a-SiO2, one CH4 molecule, transition-state structure in the ring of 8 Si and 8 O forming one cell's limiting constriction, whose centre lies 2.02 Å from the nearest atom of the undistorted network, shortest contact 2.14 Å from guest H to host O by r2SCAN+rVV10 (remark: a learned potential made the glass) -> QTAIM charge of the molecule 0.01 e, greatest distance between bonded atoms of the molecule 1.086 angstrom, maximum displacement magnitude among the glass matrix atoms 0.75 angstrom, host strain energy 0.82 eV
free-standing Hf0.5Zr0.5O2 slab (parent phase: polar orthorhombic Pca21, orientation: (001), cation layers: 6), polar c axis, alternating Hf and Zr planes, 1×2 supercell, 3 F⁻ adsorbed on the positive surface and 3 O replaced by F on the negative surface per 53 Å² cell by HSE06 on r2SCAN+rVV10 geometries (remark: not checked against measurements; includes the effect of the field from its faces' net charge; it may have no barrier to the lower form; only metastable) -> slab excess energy over the bulk crystal and isolated HF and H2O at 0 K, divided by the combined area of both faces 0.418 J/m^2, E − E_ref (ref.: bulk monoclinic P21/c with isolated HF and H2O at 0 K) 182.1 meV per cation
monoclinic HfO2 [P21/c], F on O's site next to a vacancy of O, on the O site with 4 Hf neighbours at a mean 2.20 Å and the O site with 3 Hf neighbours at a mean 2.08 Å, net spin 1 μB at charge +2 and 0 μB at charge +1, in a metastable form at charge +2 by DFT-r2SCAN (remark: the pair isn't bound at some charges; the host also self-traps holes; such values missed their lab check) -> PL FWHM (0 K, hole capture, initial charge +1) 0.47 eV
dissociation step *CH3C(CH)NC(CH3)(O)NC(CH2)CH2 → *CH3C(CH)NC(CH3)O + *CH2C(CH2)N on the (111) facet of Cu by RPBE//rev-vdW-DF2 (remark: not checked against measurements) -> ΔE of reaction with adsorbates at infinite separation -0.80 eV
wurtzite ZnO alloyed with Mg at 33.3% of the cation sites, (0001) thin film under +1% biaxial strain, one quasirandom Zn32Mg16O48 supercell, monodomain state by DFT-PBEsol (remark: not checked against measurements) -> elastic stiffness C11 194 GPa, elastic stiffness C12 111 GPa, elastic stiffness C13 100 GPa, elastic stiffness C33 168 GPa, elastic stiffness C44 43 GPa
2H-molybdenum disulfide [P63/mmc, No. 194], H interstitial (H_i), 2H polytype, at the measured lattice, charge -1, Cs symmetry, local vibrational mode: the highest of 3, mainly a stretch of S-H by DFT-HSE06 (remark: rough, as the stretch pulls hard on its neighbours) -> harmonic frequency ω 1987 cm^-1
Si(100)-(2×1), with one H on each dimer atom, Cl atom (in ClOS; bonded to S) of reacted SOCl2 (split into ClOS (on Si) and Cl (on Si)), coverage 0.85 per nm² by PBEsol ΔSCF on r2SCAN+rVV10 geometries (remark: its lab check passed, but had no case like this; other products may be lower; less sure, as electrons probably drifted into a level that the hole pulls down) -> Cl 2p3/2 binding energy (referenced to the vacuum level of the adsorbate-free surface, calibrated to one measured line) 204.40 eV
Ru(tmm) adsorbed on Ru(10-15), tmm: trimethylenemethane by rev-vdW-DF2 -> net adsorbate charge (Bader partitioning of the electron density) -0.33 e, change in work function due to adsorption of one adsorbate per 1.35 nm² -0.35 eV, largest harmonic frequency of the adsorbed species 3091 cm^-1
aqueous equilibrium C10H13N2O8³⁻ ⇌ C10H12N2O8⁴⁻ + H⁺, ligand, in any protonation state: ethylenediaminetetraacetate by LC-ωPBE-D3(BJ)/SMD//B3LYP-D4 with no outer waters and a literature proton hydration energy (remark: the same calculation in ωB97M-V/SMD missed its lab check; the method's mean absolute error on like measurements is 3.8 log units) -> pK_a at 25 °C 18.1
hydroxylated α-Al2O3(0001), with 15.3 bridging OH per nm², reaction O-H* + HfBr4 → O-HfBr3* + HBr (first ligand exchange), 1.37 nm² cell by r2SCAN+rVV10 -> r(Hf-O), bond formed, in the product geometry 1.97 angstrom
single Rh adatom at an A-type step on Rh(111) with In in every other edge site by r2SCAN+rVV10 (remark: this method missed its lab check on metal adatoms; the slab's magnetism may be an artefact; the added element's arrangement is assumed) -> adsorption energy at the base of the step, with respect to an isolated atom (negative means binding) -5.342 eV
amorphous InGaZnO4, O atom (of a hydroxyl; neighbours Zn at 1.93 Å (which has 4 O), In at 2.13 Å (6 O), Zn at 2.17 Å (5 O); H at 0.979 Å; 0.98 Å from the defect) at interstitial H (charge +1; as a hydroxyl; nearest metals Zn at 2.2 Å, Zn at 2.4 Å, In at 2.5 Å, Ga at 2.7 Å and Ga at 2.8 Å) by HSE06 ΔSCF on r2SCAN geometries (remark: a learned potential made the glass; without the cell's charged background, about 0.2 eV higher per unit of positive charge) -> XPS chemical shift ΔEb of the O 1s level relative to its mean in the defect-free film 1.58 eV
In-Ga-Zn oxide (amorphous, 1:3:2 metal atomic ratio), O atom (bonded to 1 In, 1 Ga and 1 Zn at 1.79 to 2.12 Å), pristine, quenched model 5 by LAK on r2SCAN geometries (remark: such values missed their lab check; a learned potential made the glass) -> ¹⁷O quadrupole coupling constant (C_Q) 5.40 MHz
the reaction NbH2(Cp)* → NbH2* + (Cp)* on Si-terminated NbSi2(10-12) by harmonic transition-state theory on optB88-vdW//rev-vdW-DF2 (remark: the same calculation in rev-vdW-DF2 missed its lab check on barriers; the surface itself rearranges; the path may rise further; only an estimate, as no saddle converged; further bonds break past the saddle) -> base-10 logarithm of the forward reaction rate constant in s⁻¹ at 200 °C -21.5, base-10 logarithm of the forward reaction rate constant in s⁻¹ at 300 °C -15.6, base-10 logarithm of the forward reaction rate constant in s⁻¹ at 400 °C -11.4, lg(k_rev/s⁻¹) at 300 °C, site-normalised, unit coverages 0.3
clean Mo(110) surface, Mo(CO)6 adsorbed on a full inhibitor layer of isopropanol (bound by iPrOH → C3H7O* + ½ H2; 3.9 per nm²), 1.54 nm² slab cell, gas phase at 10 Pa by transition-state theory on r2SCAN+rVV10 (remark: not checked against measurements; with estimated vibrations) -> log10 θeq of the intact molecule at 250 °C, neglecting reactions -9.9
ScAl7N8 [Cm], Ta on Al's site, an ordered alloy, on the 2a site with 4 N neighbours at a mean 1.91 Å by DFT-HSE06 -> ZPL (h⁺ capture at q = +1) 3.29 eV, E_rel (h⁺ capture at q = +1) 0.80 eV, avg. phonon energy (h⁺ capture at q = +1) 82 meV, lower bound to the Huang-Rhys S factor for hole capture at a centre in charge state +1 9.8, classical energy barrier for hole capture by multiphonon emission at charge +1 1.95 eV, peak emission energy Eem for hole capture at charge +1 (if radiative) 2.49 eV
polar o-phase (Pca21) Hf0.5Zr0.5O2(001) with RuAl(110) top and bottom contacts shorted together, 8 cation planes thick, ordered alloy, CsCl-type RuAl strained to fit the film, abrupt single-domain model, polarization counted from cubic fluorite, polarized from bottom to top, with one O moved from the film's outermost layer into the electrode at the top interface, one per 79 Å², neutral cell by r2SCAN+rVV10 (remark: not checked against measurements) -> minimum vacancy–zirconium separation after structural relaxation 2.40 angstrom, minimum vacancy–ruthenium separation after structural relaxation 2.39 angstrom, minimum vacancy–oxygen separation after structural relaxation 2.12 angstrom, minimum vacancy–hafnium separation after structural relaxation 2.20 angstrom, minimum vacancy–aluminum separation after structural relaxation 1.73 angstrom, distance from the moved O to the nearest Ru (after relaxation) 2.15 Å
an adlayer of NO on Si-terminated tetragonal MoSi2(112), 1.24 nm² cell by RPBE//rev-vdW-DF2 (remark: not checked against measurements; the surface itself rearranges) -> average binding energy per adsorbate at 3.2 per nm², with negative meaning bound -1.85 eV, average binding energy per adsorbate at 4.8 per nm², with negative meaning bound -1.87 eV, average binding energy per adsorbate at 9.7 per nm², with negative meaning bound -1.60 eV
indium gallium oxide (amorphous, 1 In per 1 Ga), Ga atom (bonded to 4 O; 3.05 Å from the defect) at an O vacancy (charge +2; the missing O was bonded to 2 In and 1 Ga; nearest metals In at 2.1 Å, In at 2.7 Å, Ga at 3.0 Å, Ga at 3.1 Å and Ga at 3.2 Å) by DFT-r2SCAN (remark: not checked against measurements; a learned potential made the glass; includes a lasting rearrangement of the glass; without the cell's charged background, about 0.2 eV higher per unit of positive charge; with the core hole its sign may differ) -> Ga 1s binding energy shift in the initial-state approximation, relative to the Ga mean in the pristine film 0.17 eV, ΔEB(Ga 1s, initial state) with respect to the same site in the defect-free cell 0.06 eV
sphalerite-structure AlN:B (8.33 at.% of cations), fully relaxed, single Al44B4N48 SQS by DFT-PBEsol (remark: not checked against measurements) -> relative energy (wurtzite phase = 0) 41.6 meV per formula unit
clean TiN(100), S atom (in CH3O2S; bonded to 2 O and C) of reacted MeSO3H (split into CH3O2S (on Ti) and OH (on Ti)), surface concentration Γ = 0.86 nm⁻² by RPBE ΔSCF on r2SCAN+rVV10 geometries (remark: not checked against measurements; other products may be lower) -> core-level S 2p3/2 binding-energy shift (relative to S bonded to 3 O and C in gaseous MeSO3H, after adding the adsorbate-free surface's work function) -5.10 eV
an O vacancy near the interface of HfO2/SiO2 on Si(001), 0.2 Å into the Si from interface 4, the lower (001) face of Si against SiO2, at a site bonded to 2 Si by DFT-r2SCAN (remark: one site in one model; shallow levels aren't counted) -> Fermi-level-independent charge state within the band gap of Si 0.00 e
MgO [Fm-3m], recoiling O atom, bonded to 6 Mg, 184-atom cell at 0 K, kicked along [-0.73 -0.14 -1], 37° from pointing at a bonded neighbour, on a line that passes 0.6 Å from the O atom 2.9 Å ahead, one trajectory after a recoil of 27.1 eV by DFT-r2SCAN (remark: not checked against measurements) -> total formation energy of the relaxed residual defects 10.04 eV
gas-phase reaction Li(OMe) → LiH + HCHO by transition-state theory on CCSD(T)//PBE0-D3(BJ) (remark: not checked against measurements; the saddle lies below the separated products) -> log10[k∞(200 °C)/s⁻¹] -7.9, log10[k∞(300 °C)/s⁻¹] -3.5, log10[k∞(400 °C)/s⁻¹] -0.4